DFT results

At the RPBE ΔSCF on r²SCAN+rVV10 geometries level, a surface N atom (bonded to 5 Ti, and to Si of the adsorbate; 0.3 Å above the adsorbate-free surface's top heavy atom) beside the adsorbed product of the step SiMe3Cl → SiMe3* + Cl* on clean TiN(100) (surface coverage 0.86 nm⁻²) (remark: its lab check passed, but had no case like this; the product may have lower forms) shows a core-level N 1s binding energy (from the Fermi level, calibrated to one measured line) of 397.53 eV and a core-level N 1s binding-energy shift (relative to the substrate's own line) of 0.31 eV.
At the RPBE ΔSCF on r²SCAN+rVV10 geometries level, an N atom (in C6H18N3Si; bonded to 2 C and Si) of reacted SiH(NMe2)3 (split into C6H18N3Si (on Co) and H (on Co)) on bare Co(0001) slab (surface coverage 1.19 nm⁻²) (remark: its lab check passed, but had no case like this; other products may be lower; the hole is probably overscreened in this small cell) shows a core-level N 1s binding energy (from the Fermi level, calibrated to one measured line) of 398.46 eV.